DFT results

r²SCAN gives a neutral vacant Ga site in Nb3Ga2 (P4/mbm, tetragonal) (30 atoms/cell) an average DOS within approximately ±0.4 eV of the Fermi level of 0.513 states/eV per atom.

PBE predicts that NiPt3GeSi3 (Pm, monoclinic) has an average DOS within approximately ±0.4 eV of the Fermi level of 0.300 states/eV per atom and an energy of mixing ΔE_mix (reference states: Pt4GeSi3 and Ni4GeSi3, both in space group Pm) of 4.680 meV atom⁻¹.

PBE predicts that Fe-site Li in a sheet of FeS (25% Li substitution) (remark: doubtful) has an average DOS within approximately ±0.4 eV of the Fermi level of 0.576 states/eV per atom, a spin polarization around the Fermi energy of -7.64 %, a total magnetic moment per cell of 2.372 μB and a largest local magnetic moment (spin contribution) of 1.330 μB.

vdW-DF gives Ta3HfMn2Sb2 (Pm, monoclinic) an average DOS within approximately ±0.4 eV of the Fermi level of 0.694 states/eV per atom, a spin polarization around the Fermi energy of 3.50 % and a largest local magnetic moment (spin contribution) of 1.979 μB.

PBEsol predicts that AuCu2Sn3 (P-1, triclinic) has an average DOS within approximately ±0.4 eV of the Fermi level of 0.354 states/eV per atom.

PBEsol gives a neutral Bi-on-Ga antisite defect (next to 3 Bi and 1 P) in InGa2P2Bi (P3m1, trigonal) (24 atoms/cell) an average DOS within approximately ±0.4 eV of the Fermi level of 0.149 states/eV per atom.

PBEsol predicts that MgIn2 (C2/m, monoclinic) has an average DOS within approximately ±0.4 eV of the Fermi level of 0.403 states/eV per atom.

PBEsol predicts that a neutral Si-on-Te antisite in a sheet of SiTe2 (36-atom cell) (remark: doubtful) has an average DOS within approximately ±0.4 eV of the Fermi level of 0.403 states/eV per atom.

PBEsol gives CaCuO2 (P4/mmm, tetragonal) an average DOS within approximately ±0.4 eV of the Fermi level of 0.173 states/eV per atom.

r²SCAN gives a neutral Hf vacancy (site 1 of 2) in Hf3ZrC4 (R-3m) (32-atom cell) an average DOS within approximately ±0.4 eV of the Fermi level of 0.283 states/eV per atom.

r²SCAN predicts that RuFe2Co3 (P4/mmm, tetragonal) has an average DOS within approximately ±0.4 eV of the Fermi level of 0.555 states/eV per atom, a spin polarization around the Fermi energy of -14.71 % and a largest local magnetic moment (spin contribution) of 2.935 μB.

PBE gives Ti-site Zr in TiSi (Cmmm, orthorhombic) (1/16 substitution) an average DOS within approximately ±0.4 eV of the Fermi level of 0.628 states/eV per atom.